Q: What does r²SCAN ΔSCF on r²SCAN+rVV10 geometries give for a surface Mo atom (bonded to O and 10 Mo, and to N of the adsorbate; 1.1 Å below the adsorbate-free surface's top heavy atom) beside intact adsorbed imidazole on Mo(110) slab with a p(2×1) array of O adatoms in threefold-coordinated hollows (½ monolayer) (coverage 0.89 per nm²) (remark: its lab check passed, but had no case like this; at best metastable, as a reacted form is lower)?
A: The Mo 3d5/2 core-level binding energy relative to E_F (calibrated against one experimental peak) is 228.12 eV, the Mo 3d5/2 core-level shift with respect to the substrate line is 0.23 eV, the Mo 3d5/2 initial-state shift vs. the substrate line is 0.36 eV and the relaxation contribution to the Mo 3d5/2 chemical shift with respect to the substrate peak is -0.13 eV.